Simulation summary

| formula | system | functional | result |
|---|---|---|---|
| gaseous GaCl2(OCH2CF3)⁻ | doublet, anion of: dichloro(2,2,2-trifluoroethoxo)gallium | ωB97X-D3(BJ) | gallium–chlorine distance (centre to ligand) 2.262 Å; Ga–O distance 1.864 Å; Cl–Ga–Cl angle 106 degrees; angle subtended at Ga by Cl and O 105 degrees |
| gaseous GaCl2(SMe) | - | PBE0-D3(BJ) | r(Ga-Cl) between the central atom and the ligand 2.115 Å; r(Ga-S) between the central atom and the ligand 2.157 Å; IAO atomic charge at the Ga center 0.71 e; Bader charge of the central Ga atom 1.48 e |
| gaseous GaCl2(NH2)⁺ | doublet, cation of: amidodichlorogallium | ωB97X-D3(BJ) | gallium–chlorine distance (centre to ligand) 2.061 Å; Ga–N distance 2.023 Å; Cl–Ga–Cl angle 143 degrees; angle subtended at Ga by Cl and N 108 degrees |
| gaseous [GaCl]2 | - | PBE0-D3(BJ) | r(Ga-Cl) between the central atom and the ligand 2.507 Å; IAO atomic charge at the Ga center 0.34 e; Bader charge of the central Ga atom 0.70 e; M···M distance (M = central atom) 3.657 Å |
| gas-phase ligand exchange between Ga(CH₃)₃ and SiH₂Cl₂ to form Ga(CH₃)₂Cl and SiH₂ClCH₃ | - | ωB97X-D3(BJ) | length of the newly formed Ga–Cl bond in the first product 2.17 Å; first-product Mayer bond order for the newly created Ga–Cl bond 1.04; first product's Hirshfeld charge on gallium 0.53 e; interatomic distance R(Si-C) of the newly created bond in the second product 1.86 Å; Mayer bond order between the newly bonded Si and C atoms in the second product 1.13; Hirshfeld charge of the silicon atom in the second product 0.35 e |
| gaseous GaCl(NMe2)⁻ | singlet, anion of: chloro(dimethylamido)gallium | ωB97X-D3(BJ) | Ga–Cl distance 2.410 Å; Ga–N distance 1.935 Å; angle subtended at Ga by Cl and N 97 degrees |
| gaseous GaCl(OiPr)2 | - | PBE0-D3(BJ) | r(Ga-Cl) between the central atom and the ligand 2.120 Å; r(Ga-O) between the central atom and the ligand 1.755 Å; IAO atomic charge at the Ga center 1.08 e; Bader charge of the central Ga atom 1.79 e |
| gaseous GaCl2(NH2)⁻ | doublet, anion of: amidodichlorogallium | ωB97X-D3(BJ) | gallium–chlorine distance (centre to ligand) 2.290 Å; Ga–N distance 1.909 Å; Cl–Ga–Cl angle 109 degrees; angle subtended at Ga by Cl and N 106 degrees |
| gaseous GaCl2(OtBu)⁻ | doublet, anion of: (tert-butoxo)dichlorogallium | ωB97X-D3(BJ) | gallium–chlorine distance (centre to ligand) 2.273 Å; Ga–O distance 1.845 Å; Cl–Ga–Cl angle 106 degrees; Cl-Ga-O bond angle (min.) 109 degrees; largest Cl–Ga–O bond angle 111 degrees |
| gaseous GaCl2(NHEt) | - | PBE0-D3(BJ) | r(Ga-Cl) between the central atom and the ligand 2.117 Å; r(Ga-N) between the central atom and the ligand 1.782 Å; IAO atomic charge at the Ga center 0.88 e; Bader charge of the central Ga atom 1.63 e |
| gaseous GaCl(OH2) | name: aquachlorogallium | ωB97X-D3(BJ) | Ga–Cl distance 2.276 Å; Ga–O distance 2.492 Å; angle subtended at Ga by Cl and O 79 degrees |
| gas-phase ligand exchange between Ga(CH₃)₃ and Al(CH₃)₂Cl to form Ga(CH₃)₂Cl and Al(CH₃)₃ | - | ωB97X-D3(BJ) | length of the newly formed Ga–Cl bond in the first product 2.17 Å; first-product Mayer bond order for the newly created Ga–Cl bond 1.04; first product's Hirshfeld charge on gallium 0.53 e; interatomic distance R(Al-C) of the newly created bond in the second product 1.96 Å; Mayer bond order between the newly bonded Al and C atoms in the second product 1.05; Hirshfeld charge of the aluminum atom in the second product 0.59 e |